DFT results

formula & space group & system & theory & remark & result \\
\hline
BiSbTe₃ & - & sheet & PBEsol & - & lattice constant a 4.290 Å; lattice constant b 7.444 Å; mean distance to the nearest neighbour 3.013 Å; height between the outermost atoms 7.439 Å \\
monoclinic SnHg₃ & C2/m & - & PBEsol & - & mean Fermi velocity 10.63 10⁵ m/s \\
NbW3S8 & Imm2 & - & WC & doubtful: it includes the strain energy of another functional's geometry & energy of formation -1.11 eV/atom \\
monoclinic Al₅In & C2/m & - & PBE & - & volume 18.4 Å³/atom \\
rhombohedral Mg₂GeSiO₆ & R3 & (0001) biaxial strain, ε_∥ = +2%, ε_⊥ = 0 & SevenNet-0 (machine-learned potential) & - & energy relative to the unstrained cell 11.46 meV/atom; mean in-plane stress, positive in tension 9.209 GPa \\
cubic Zn₃Sb₂ & Pn3̄m & 4 GPa & r²SCAN & - & volume 23.2 Å³/atom \\
MoTe₂ & - & sheet & PBE & without LO-TO splitting & top optical phonon 278 cm-1 \\
hexagonal WSeTe & P6̄m2 & +1.5% isotropic strain within the (0001) plane & PBE+D3(BJ) & - & energy relative to the unstrained cell 5.760 meV/atom; mean in-plane stress, positive in tension 2.761 GPa \\
trigonal Cu₄SSeTe₂ & P3m1 & - & MACE-MPA-0 (machine-learned potential) & - & shear modulus (Hill average) 11.88 GPa; Young's modulus (Hill average) 33.26 GPa; elastic constant C11 66.83 GPa; elastic constant C12 48.62 GPa; elastic constant C13 46.07 GPa; elastic constant C33 87.83 GPa \\
hexagonal AgMo₂KC₂ & P6̄m2 & ε_[0001] = +1.5%, uniaxial & PW91 & - & density of states within about 0.2 eV of the Fermi level 0.640 states/eV per atom; energy relative to the unstrained cell 1.786 meV/atom; uniaxial stress, positive in tension 2.391 GPa \\
hexagonal Zn₂Ca & P6/mmm & 3 GPa & PBEsol & - & volume 19.6 Å³/atom \\
tetragonal GaInN₂ & P4̄m2 & +0.5% isotropic strain within the (001) plane & PBE+D4 & - & volume 13.5 Å³/atom \\
trigonal MoW₃S₄Te₄ & P3m1 & -2% isotropic strain within the (0001) plane & rev-vdW-DF2 & - & volume 20.7 Å³/atom \\
LaYAl2O6 & R32 & -1.5% biaxial strain in the (0001) plane & SevenNet-0 (machine-learned potential) & - & volume 10.6 Å³/atom \\
rhombohedral PdCo₃GeSi₃ & R3 & - & PW91 & doubtful: it includes the strain energy of another functional's geometry & energy of formation -0.34 eV/atom \\
tetragonal AlAsS₂Se₂ & P4̄ & ε_[110] = +2%, uniaxial & LDA & - & calculated band gap 1.07 eV \\
triclinic CuH₄CoO₄ & P1̄ & - & rVV10 & - & lattice constant a 3.302 Å; lattice constant b 4.613 Å; lattice constant c 5.499 Å; density 3.817 g/cm³; mean distance to the nearest neighbour 1.188 Å \\
monoclinic Mo₆C₅ & C2/m & - & SevenNet-0 (machine-learned potential) & without LO-TO splitting & top optical phonon 616 cm-1 \\
orthorhombic Pt₂Pd₂GeNi & Pmmm & same cell size and shape as Pt₂Pd₂GeSi & PBEsol & - & net moment 0.24 μB/atom \\
orthorhombic Mo₃WSe₈ & Pmm2 & ε_[100] = +0.75%, uniaxial & GFN1-xTB (tight binding) & doubtful: it relaxed to a cell whose proportions differ from the given one's by over 8% & volume 19.8 Å³/atom \\
CuAlC2O6 & R-3 & - & HSE03 & - & calculated band gap 3.15 eV \\
monoclinic ZrHfSe₄ & P2₁/m & - & GLLB-SC & - & mean electron mass 0.39 m_e \\
NbSSe & - & sheet, -0.75% biaxial strain in its plane & PBE & doubtful & work function 5.61 eV \\
tetragonal PbLi₂NSb & P4/mmm & - & PBE+D3(BJ) & - & density of states within about 0.2 eV of the Fermi level 0.583 states/eV per atom \\
orthorhombic SnGe₂SiO₈ & Cmmm & -1.5% uniaxial deformation along [100], cell otherwise fixed & PBEsol & - & energy relative to the unstrained cell 3.634 meV/atom; uniaxial stress, positive in tension -7.541 GPa \\
rhombohedral Ni₄GeSi₃ & R3 & - & PBEsol & - & density of states within about 0.2 eV of the Fermi level 0.348 states/eV per atom \\
In3GaSe4 & Cmmm & - & PBEsol & - & lowest optical phonon at the zone centre (negative if imaginary) 49.16 cm⁻¹ \\
Sb₄S₃SeTe₂ & - & sheet, +2.4% in-plane uniaxial strain perpendicular to the shortest lattice vector, other dimensions fixed & HSE06@PBE & - & calculated band gap 0.98 eV \\
orthorhombic Co₂GeSi & Pmn2₁ & - & MS2 & - & density of states within about 0.2 eV of the Fermi level 0.245 states/eV per atom; spin polarisation near the Fermi level 8.19 %; largest spin moment on one atom 0.570 μB \\
Ba2MnB2O6 & R-3m & - & r²SCAN & - & calculated gap between filled and empty bands at the mesh's k-points, which can be wider than the band gap (0 if under 0.1 eV) 3.50 eV \\
BiScSb₂Se₂Te₄ & - & sheet & PBE & - & lattice constant a 4.189 Å; lattice constant b 7.402 Å; mean distance to the nearest neighbour 2.852 Å; height between the outermost atoms 7.146 Å; shortest distance from Se to its first shell of neighbours 2.708 Å; longest distance from Se to its first shell of neighbours 3.365 Å \\
tetragonal SnS₂ & I4̄2d & - & PBE & - & volume 30.8 Å³/atom \\